{"formula": "Gd1 Nb2 O8 Y1", "sg": "I-4m2, tetragonal", "xc": "HSE06", "calculated E_gap [eV]": 5.65}
{"formula": "Br1 Cl1 Zr1", "case": "neutral Br-on-Cl antisite (Br_Cl) in a sheet, cell size N_atoms = 36", "xc": "HSE06", "electron affinity [eV]": 3.67}